First-principles data

## GdInO3 (Pnma, #62)
r2SCAN results
average Bader volume of Gd: 14.6 Å^3
average Bader volume of In: 11.3 Å^3
average Bader volume of O: 13.4 Å^3